Computed values

| crystal | space group | case | theory | density of states within about 0.4 eV of the Fermi level [states/eV per atom] |
|---|---|---|---|---|
| Pb<sub>5</sub>Ge<sub>6</sub>C | Pm | on the lattice of Sn5Ge6C | DFT-r2SCAN | 0.333 |